Simulation summary

r²SCAN predicts that an N vacancy with added 2 F near the interface of Si3N4 on the polar faces of GaN (1.4 Å into the amorphous Si3N4 from interface 2, the N face, (000-1), of GaN against Si3N4) (remark: one site in one model; not checked against measurements) has an E_pass (vs. F2 molecules, E_F at GaN midgap, exothermic if negative) of -7.93 eV and a passivation reaction energy (negative if exothermic) from 2 HF, releasing H2 (Fermi level at mid-gap of GaN) of -2.30 eV.
r²SCAN gives a near-interface V_O–F defect in the a-Al2O3/β-Ga2O3(-201) stack (3.1 Å deep in a-Al2O3, measured from interface 1) (remark: one site in one model; a lower structure may be missing; not checked against measurements) a passivation reaction energy (negative if exothermic) exchanging atoms with F2 molecules (Fermi level at mid-gap of β-Ga2O3) of -4.04 eV and a passivation reaction energy (negative if exothermic) from HF, releasing 1/2 H2 (Fermi level at mid-gap of β-Ga2O3) of -1.22 eV.